Task: estimate the DFT-LDA result for the (101) surface plane of delta′-Ti2N (14.9 Å thick) (remark: doubtful: it includes the strain energy of another functional's geometry).
Answer: surface energy γ 2.8 J m-2